Calculated properties

Sc2La5Mg (space group No. 107) by GGA-PBEsol → cell parameter a 6.967 angstrom, lattice parameter c 9.881 angstrom